First-principles data

Calculations on gallium on the zinc site in CaZnSb2 (space group C2/m, #12) (1 out of 8) with HSE06 yield a computed occupied-unoccupied gap of 0.000 eV.
With HSE06, we obtain for a neutral missing gallium atom in RbGaBiH (space group P3m1, #156) (36-atom simulation cell) a computed occupied-unoccupied gap of 0.000 eV.
With HSE06, we obtain for tin on the gallium site in chalcopyrite CuGaS2 (1 out of 8) a computed occupied-unoccupied gap of 0.000 eV.
Calculations on Ba2RuN2 (space group I4/mmm) with LDA yield a computed occupied-unoccupied gap of 0.000 eV.
With PBEsol+U+D3(BJ), we obtain for antimony on the silicon site in Ba2CuSi2O7 (space group P-42_1m, #113) (1 out of 8) a computed occupied-unoccupied gap of 0.000 eV.
With HSE06, we obtain for a neutral Mn vacancy in Mg3MnN3 (space group P3) (42-atom cell) a computed occupied-unoccupied gap of 0.911 eV, a net spin magnetic moment per cell of 1 μ_B and a largest on-site spin moment of 2.048 μ_B.
Calculations on Pb substituting for Bi in Bi2Sb2SeTe5 (space group C2/m) (1 in 6) with rVV10 yield a computed occupied-unoccupied gap of 0.000 eV.
With vdW-DF2, we obtain for rhenium on the copper site (site 2 of 2) in kesterite-type Cu2ZnGeTe4 (1 out of 8) a computed occupied-unoccupied gap of 0.000 eV.